First-principles data

crystal  symmetry  system  functional  remark  result
CoSi2  Fm-3m  Ni migration by the vacancy mechanism, starting from Ni on Si's site and a vacancy of Si, whose lowest pair has Ni moved to Co's site, rich limits set by the pure elements or spontaneous vacancies, ignoring other compounds  optB86b-vdW on r²SCAN geometries  the same calculation in r2SCAN missed its lab check; an upper bound; a lower path may be missing; diffusion in real samples may be far faster  diffusion activation energy at the equilibrium vacancy concentration under Co-rich conditions 3.00 eV; diffusion activation energy at the equilibrium vacancy concentration under Si-rich conditions 3.68 eV
an extra Ag atom in phosphosilicate glass with one P to eight Si  -  charge 0, mean over cells' lowest sites  r2SCAN  this method missed its lab check; the glass is a bond-switching model  minimum interatomic distance to Ag 2.89 Å
symmetrically dimerized bare diamond(100)(2×1) surface  -  N atom (bonded to 2 C) of intact adsorbed pyridine, coverage 0.99 × 10¹⁴ cm⁻²  r²SCAN+rVV10  -  shortest N-C bond distance 1.27 Å; distance from N to its farthest bonded C neighbor 1.45 Å; height relative to the topmost heavy atom of the surface before adsorption 2.6 Å
TiAl3  I4/mmm  He migration by the interstitial mechanism, in the fastest direction, within the (001) plane, under 1 bar of He, as if the solution stayed dilute and no compound formed  r²SCAN+rVV10 + harmonic transition-state theory on rescaled r²SCAN geometries and vibrations  not checked against measurements  log10 P (permeability in atoms/m/s, T = 100 °C) -40.4; log10 P (permeability in atoms/m/s, T = 400 °C) -14.7; log10 P (permeability in atoms/m/s, T = 800 °C) -2.8
sapphire (Al2O3)  -  Mg_Al-Zn_Al pair, charge 0, spin 1, about C1 symmetry, nucleus: Zn with 6 O at 1.92 to 2.24 Å, part of the defect, 2.24 Å from the atom with the most spin  HSE06  the isotropic part lacks core polarization  principal component of A(⁶⁷Zn) with the smallest absolute value -46.3 MHz; principal component of A(⁶⁷Zn) with the second-largest absolute value -53.2 MHz; largest-magnitude principal value of the ⁶⁷Zn hyperfine tensor -65.8 MHz
hydroxylated rutile SnO2(110), with 4.7 terminal OH and 4.7 bridging OH per nm², after replacing 7.0 OH per nm² by Br  -  removal of one surface atom as SnBr4(g), 1.29 nm² cell  HSE06//r²SCAN+rVV10  not checked against measurements; an upper bound; sensitive to the slab's thickness  E_removal (easiest site found, any ligands from the surface) 3.26 eV
α-cristobalite SiO2(101) with a single-silanol density of 4.9 nm⁻²  -  band of the O-H stretch of weakly hydrogen-bonded OH bonded to Si (one mode per cell) at the reacting site after the step O-SiMe3* + Sn(NMe2)4 → O-Sn(NMe2)3* + SiMe3(NMe2) (earlier: SiMe3(NMe2) binds at O-H and loses NMe2 as HNMe2), supercell cross-section 1.6 nm²  PBEsol  such values missed their lab check in r2SCAN+rVV10; the product may have lower forms  harmonic frequency 3498 cm⁻¹
Al  Fm-3m  Co_Al + N_i defect complex, supercell of 108 sites, pair distance 4.30 Å, 1 shared host neighbour, N with 4 neighbouring Al  PBEsol on rescaled r²SCAN geometries  not checked against measurements; may not be converged with the k-mesh  Eb (positive if bound) 0.023 eV
gaseous AsCl2(hmds)⁻  -  doublet, anion of: (bis(trimethylsilyl)amino)dichloroarsine  ωB97X-D3(BJ)  -  net Hirshfeld charge on the As atom 0.24 e; Hirshfeld atomic charge of each Cl -0.41 e; net Hirshfeld charge on the bis(trimethylsilyl)amide (HMDS) ligand -0.42 e; Hirshfeld ρs(As) 0.75; Hirshfeld spin population ρ_spin of each Cl 0.05; Hirshfeld spin population on the bis(trimethylsilyl)amido ligand 0.16
a-In–Ga–Zn–O with cation ratio In:Ga:Zn = 10:1:1  -  Ga atom (with a share of the trapped electrons; neighbours O at 1.87, 1.88 and 1.89 Å; nearest metal In at 2.76 Å; 1.61 Å from the defect) at an O vacancy with one H 2.5 Å away (charge -1; as H on metal; the missing O was bonded to 2 In and 1 Ga; the metals nearest to the vacant site are In at 1.4 Å, Ga at 1.6 Å, In at 2.2 Å, In at 3.2 Å and In at 3.5 Å)  HSE06 on r²SCAN geometries  such values missed their lab check; a learned potential made the glass; metals trap two of the electrons, and in HSE06 such forms are almost never as stable as charge +1  NQCC C_Q for Ga-71 -14.5 MHz; asymmetry parameter of the nuclear quadrupole interaction 0.56
gaseous Cr(CO)5(PF3)⁺  -  doublet, cation of: pentacarbonyl(trifluorophosphine)chromium  ωB97X-D3(BJ)  -  zero-point energy 1.428 eV
gas-phase dissociation GeH3(hmds) → GeH2(hmds) + H  -  hmds: bis(trimethylsilyl)amido  r²SCAN-D4//ωB97X-D3(BJ)  not checked against measurements  bond strength (BDE, 0 K) 3.32 eV